Within r2SCAN+rVV10, Rb3Sr2PaSe6 (space group C2/m, no. 12) is found to have a mh* (∥ a) of 1.9 m_0, a hole effective mass along b of 2.4 m_0 and a mh* (⊥ ab plane) of 10 m_0. C7H3N2NaO6 (space group P3121, no. 152) was studied in r2SCAN+rVV10, where its effective mass of holes in the c direction equals 30 m_0. La2MnScS6 (space group P21/c, no. 14) was studied in DFT-r2SCAN, where its hole effective mass along b equals 1.1 m_0, its hole band mass in a direction inclined at 19° to [100] equals 1.6 m_0 and its hole effective mass at 19° from the normal to the ab plane equals 2.8 m_0. Within r2SCAN+rVV10, Tl2CaPaTe4 (space group P2/m) is found to have a hole effective mass along b of 0.19 m_0.